[binary-encounter-Bethe (BEB) theory on Hartree-Fock orbitals with an ωB97M-V threshold] gaseous Ni(dmamp), name: (1-dimethylamino-2-methyl-2-propoxo)nickel (remark: not checked against measurements; Hartree-Fock's electronic state may differ from DFT's): electron collisional ionisation rate coefficient in a Maxwellian plasma with kT_e = 2 eV = 1.1e-15 m³/s, electron collisional ionisation rate coefficient in a Maxwellian plasma with kT_e = 3 eV = 5.4e-15 m³/s, electron collisional ionisation rate coefficient in a Maxwellian plasma with kT_e = 5 eV = 2.8e-14 m³/s, electron collisional ionisation rate coefficient in a Maxwellian plasma with kT_e = 10 eV = 1.4e-13 m³/s
[PW6B95-D3(BJ)//ωB97X-D3(BJ)] bimolecular gas-phase exchange SiCl₄ + Zn(C₂H₅)₂ → SiCl₃CH₂CH₃ + Zn(C₂H₅)Cl (remark: not checked against measurements): ΔH‡(298 K) relative to separated reactants on the singlet surface = 79.5 kJ mol⁻¹
[r²SCAN+rVV10] HBr on a clean silicon (100) surface, p(2×2) reconstruction with asymmetric (buckled) dimers, coverage 0.85 per nm², reacted: split into Br (on Si) and H (on Si), 1 Br-H bond opened: total Bader charge of the atoms originally in the adsorbate = -1.35 e, vacuum energy level shift on adsorption = 0.06 eV
[B3LYP-D4/C-PCM] fourth transition state in the aqueous cleavage of the Si-O bond of Si(OH)2F-OSiH3 (a cluster model of SiO2) by water, 3 further explicit waters, in pure water, associative path; at this point: Si-O breaks: length of the Si–O bond to the leaving group = 2.221 Å, imag. freq. (abs. value) = 137 cm-1
[harmonic transition-state theory on optB88-vdW//rev-vdW-DF2] bond scission N₂H₄(a) → NH₂NH(a) + H(a) on Mo(110) with an ethylbenzene adlayer of 1.1 molecules/nm², 1.75 nm² cell, PhEt: ethylbenzene (remark: the same calculation in rev-vdW-DF2 missed its lab check on clean surfaces' barriers): log10 k_fwd (s⁻¹) at 200 °C = 8.6, log10 k_fwd (s⁻¹) at 300 °C = 9.4, log10 k_fwd (s⁻¹) at 400 °C = 9.9, log10 of the site-normalized backward rate constant in s⁻¹ at unit coverages, 300 °C = -2.7
[HSE06 ΔSCF on r²SCAN geometries] amorphous In-Ga-Zn-O (In:Ga:Zn = 2:1:1), nearest metal to an H on metal at interstitial H (charge -1) (remark: not checked against measurements; a learned potential made the glass; some sites include a lasting rearrangement of the glass; most sites probably have a lower form): 1σ of the Ga 2p CLS (N = 7 sites with Ga as that atom) = 0.21 eV, 1σ of the In 3d CLS (N = 10 sites with In as that atom) = 0.26 eV, 1σ of the Zn 2p CLS (N = 10 sites with Zn as that atom) = 0.22 eV
[r²SCAN+rVV10] supported Ru_4 cluster on bare NiAl(110), lowest-energy flat-lying configuration: d_min(Ru-Ru) in the cluster = 2.38 Å, nearest-neighbor distance to a surface Ni atom = 2.41 Å, net atomic charge summed over the cluster, Bader method = -2.08 e, Σm_Hirshfeld over the cluster atoms (spin only) = 4.8 Bohr magnetons, adhesion energy of the cluster to the support, without cluster relaxation energy (positive = attractive) = 10.64 eV
[PBE0-D3(BJ)/SMD//B3LYP-D4] the aqueous reaction H2O2 + Si(OH)3(N(SiH3)2) → Si(OH)3(OOH) + SiH3(NHSiH3), undissociated molecules at 1 mol/L in pure water, no explicit solvent (remark: checked against only a few measurements): ΔG_rxn at 25 °C = -12.1 kJ mol⁻¹
[HSE06 on r²SCAN geometries] low-density non-crystalline InGaZnO₄ (mass density 5.53 g/cm³), In atom (bonded to 5 O at 2.05 to 2.34 Å), undefected host, quenched structure no. 7 (remark: such values missed their lab check, which had only other elements; a learned potential made the glass): C_Q(¹¹⁵In) = -288 MHz
[LAK on r²SCAN geometries] amorphous In-Ga-Zn-O (In:Ga:Zn = 1:1:4), Ga atom (bonded to 4 O; 3.42 Å from the defect) at an O vacancy (charge +2; the missing O was bonded to 1 In and 3 Zn; nearest metals Zn at 2.4 Å, Zn at 2.4 Å, Zn at 2.4 Å, In at 2.6 Å and Zn at 3.1 Å) (remark: such values missed their lab check; a learned potential made the glass; includes a lasting rearrangement of the glass): ⁷¹Ga quadrupole coupling constant (C_Q) = 15.7 MHz
[rev-vdW-DF2//r²SCAN+rVV10] CuCl₂(001), reaction Cu(CO)* + CO(g) → Cu(CO)2* at a top Cu atom (originally bonded to 4 Cl), A = 1.67 nm² per surface cell (remark: not checked against measurements; a lower magnetic state may exist; an electron also moves, which the equation doesn't show; its electronic state is in doubt): reaction energy of the ligand's uptake = -0.25 eV
[CCSD(T)//ωB97X-D3(BJ)] gas-phase dissociative ionization e⁻ + NHiPr → NiPr + H⁺ + 2 e⁻, parent molecule: isopropylaminyl radical (remark: not checked against measurements): minimum energy thermochemically required for the reaction at 0 K = 17.23 eV
[transition-state theory on optB88-vdW//r²SCAN+rVV10] amorphous SiO₂ surface with an OH density of 4.1 nm⁻², reaction O-H* + Ru(EtCp)2 → O-Ru(EtCp)* + EtCpH (Ru(EtCp)2 = bis(ethylcyclopentadienyl)ruthenium) at a full inhibitor layer of acetic acid (bound by AcOH + OH* → C2H3O2* + H2O; 3.4 per nm²), lateral cell area 1.45 nm², under 10 Pa of gas (remark: not checked against measurements; one patch of a glass that a learned potential made; the slab has a lower form; with estimated vibrations): lg(r_net / s⁻¹) per site, competing pathways excluded, T = 150 °C = -24.2, lg(r_net / s⁻¹) per site, competing pathways excluded, T = 250 °C = -20.2, lg(r_net / s⁻¹) per site, competing pathways excluded, T = 350 °C = -17.5
[DFT-r2SCAN] TiN (Fm-3m), interstitial Cl, most stable site, Cl takes a site of N and pushes that atom out, Cl next to 6 Ti and 6 N, host N displaced off the lattice sites: Cl vibrational energy ħω (lowest of three modes, frozen host lattice) = 41 meV, Cl LVM energy (middle of 3 modes, fixed host) = 44 meV, energy of the highest of the three local vibrational modes of Cl in a frozen host lattice = 49 meV
[ωB97M-V//r²SCAN+rVV10] amorphous HfO₂ surface with an OH density of 6.7 nm⁻², reaction O-H* + Ru(EtCp)2 → O-Ru(EtCp)* + EtCpH (Ru(EtCp)2 = bis(ethylcyclopentadienyl)ruthenium) at a full inhibitor layer of trimethoxy(propyl)silane (bound by Si(nPr)(OMe)3 + H* → SiC5H13O2* + CH4O; 2.5 per nm²), less one molecule per cell,, slab cell with a surface area of 1.19 nm² (remark: not checked against measurements; a surface atom is drawn up, over an unknown barrier; an unconfirmed saddle; one patch of a glass that a learned potential made): apparent activation energy relative to the separated reactants = 2.62 eV, Ea from the adsorbed state = 3.77 eV, shift of the transition-state energy by the inhibitor, inhibited less uninhibited surface, each at its best site = 1.71 eV
[PBE0-D3(BJ) on r²SCAN+rVV10 geometries] a-SiC:H (42 at.% H, Si₄₀C₄₄H₆₀), reaction Si-H + HCl → Si-Cl + H2 of one molecule with one Si-H bond, attack at a single representative 1.48 Å bond, on a four-coordinate Si with H at 1.48 Å and C at 1.92, 1.93 and 2.03 Å, departing H bound to 1 Si (remark: the same calculation in r2SCAN+rVV10 missed its lab check on reaction energies; the glass is a bond-switching model): ΔE_rxn (vs. free molecule + empty glass, by-product removed to the gas phase, negative = favourable) = -0.17 eV